First-principles data

Formula, Case, Method, Remark, Result
"freestanding HfO2 membrane with (100) faces and 6 cation layers, derived from the polar oIII polymorph (Pca2_1)", "polar c axis, 2×1 supercell, clean surfaces", r2SCAN+rVV10, not checked against measurements, avg. bond length of surface O (CN = 2) 2.01 Å; mean Bader charge of 2-coordinate oxygen at the surface -1.27 e; avg. bond length of surface O (CN = 3) 2.07 Å; mean Bader charge of 3-coordinate oxygen at the surface -1.30 e; avg. bond length of surface O (CN = 4) 2.22 Å; mean Bader charge of 4-coordinate oxygen at the surface -1.34 e
*CH3CH + *O → *CH2CH + *OH on Ir(211), -, rev-vdW-DF2, -, "d_TS(C-H), breaking bond 1.50 Å; r(H···O) of the newly forming bond in the transition structure 1.21 Å; abs(ν_imag) at the TS, rigid slab 1634 cm^-1; q_Bader(ads) at the TS -0.73 e; E_ZPE(TS) − E_ZPE(IS) -0.15 eV"